InMg2CuSe4 (space group Cm, monoclinic), gap: HSE06, wavelength: 2000, height: 400
functional: MPB, on r²SCAN with the gap of HSE06
minimum waveguide pitch (two guides, λ = 2000 nm): 1936 nm